DFT results

We ran r²SCAN on Mg substituting for Cu at the Σ5 (210)[001] symmetric tilt grain boundary in fcc Cu (one Mg atom per 0.14 nm² of boundary, pulled along its normal at 0 K with the lateral lattice held, 30-site bicrystal 3.6 Å across at its narrowest with boundaries 12 Å apart, strain counted from the clean bicrystal's length) and found that its length of the Cu–Cu bond that lengthens most under the load, at the highest stress is 3.64 Å, its radius of the biggest void at the stress peak, to the nearest nucleus is 2.4 Å and its maximum relative lateral slip of neighbor atoms at the stress maximum is 0.1 Å. We ran r²SCAN on Cu3Sn (Pmmn) (D0a structure, axes b < c < a, in shear on (001) along [010], other stresses relaxed) and found that its length of the most stretched Cu–Cu bond at 0% shear strain is 2.606 Å, its length of the most stretched Cu–Cu bond at 1.4% shear strain is 2.625 Å, its length of the most stretched Cu–Cu bond at 3.5% shear strain is 2.658 Å, its length of the most stretched Cu–Cu bond at 7% shear strain is 2.728 Å, its length of the most stretched Cu–Cu bond at 10.5% shear strain is 2.827 Å and its length of the most stretched Cu–Cu bond at 12.2% shear strain is 2.886 Å.